DFT results

Task: estimate the CCSD(T)//ωB97X-D3(BJ) result for the gas-phase dissociative electron attachment e⁻ + CBr2I → CBrI + Br⁻ (remark: not checked against measurements).
Answer: thermochemical threshold energy at 0 K -0.96 eV

Task: estimate the r²SCAN+rVV10//rev-vdW-DF2 result for the reaction Mo(NH2)F2* → Mo(NH2)F* + F* on Mo/N-terminated β-Mo2N(001) (remark: this method puts whole depositions too far uphill).
Answer: reaction energy (each species adsorbed separately) 0.10 eV

Q: What does ωB97X-D3(BJ) give for the silylation channel of the gas-phase MoOCl4 + SiHCl3 reaction leading to MoO(SiCl3)Cl3 + HCl?
A: The Mo-Cl distance (reacting bond in the first reactant) is 2.27 Å, the Mo-Cl Mayer bond order (reacting bond in the first reactant) is 1.09, the Hirshfeld charge on the Mo in the first reactant is 0.82 e, the H-Si distance (reacting bond in the second reactant) is 1.47 Å and the H-Si Mayer bond order (reacting bond in the second reactant) is 0.94.

Q: What does HSE06 give for a single Cl-for-O substitution in an amorphous oxide with cation composition In:Ga:Zn = 1:3:2 (at an O site originally bonded to Ga at 1.82 Å, Ga at 1.88 Å, Zn at 1.94 Å) (remark: a learned potential made the glass; not checked against measurements; one site in one model)?
A: The reaction energy of filling the O vacancy (negative if favourable) (from ½Cl2, charge 0 when empty and +1 when filled, Fermi level at the conduction band minimum) is -1.22 eV and the reaction energy of filling the O vacancy (negative if favourable) (from ½Cl2, charge +2 when empty and +1 when filled, Fermi level at the conduction band minimum) is -2.55 eV.

Q: What does HSE06 on r²SCAN+rVV10 geometries give for an unsupported 3-cation-layer HfO2 (011) slab cleaved from the monoclinic P21/c phase (bare) (remark: not checked against measurements; the k-mesh can miss a band edge)?
A: The electron affinity (from the bulk band edge, face with the higher vacuum level) is 2.27 eV and the electron affinity (from the bulk band edge, face with the lower vacuum level) is 1.57 eV.

Q: What does r2SCAN give for hcp Ru (11-21)[1-100] symmetric tilt grain boundary containing W (substituting on the most open Ru site, one solute atom per 0.84 nm²) (remark: this method missed its lab check)?
A: The segregation energy from a substitutional site in bulk Ru (negative if bound) is -0.17 eV.

Task: estimate the r²SCAN+rVV10 result for an unsupported (010) nanosheet comprising 6 cationic layers of antipolar Pbca-ZrO2 (indexed on a 10.1 × 5.3 × 5.1 Å cell, at -1.5% biaxial strain, bare) (remark: not checked against measurements; the k-mesh can miss a band edge).
Answer: electron affinity (from the bulk band edge, mean of both faces) 3.81 eV

Task: estimate the r²SCAN+rVV10 result for one Fe atom on free-standing monolayer 1H-MoS2 with O in place of one S of the upper face (remark: this method missed its lab check).
Answer: binding energy (at its deepest site, against the free atom, positive if bound) 2.10 eV, energy relative to the free atom (at the transition state for passing through) 0.80 eV, energy relative to bulk Fe (at its deepest site) 2.78 eV, energy relative to bulk Fe (at the transition state for passing through) 5.69 eV, energy relative to an adatom on the pristine sheet (at its deepest site) -0.03 eV and energy relative to an adatom on the pristine sheet (at the transition state for passing through) 2.88 eV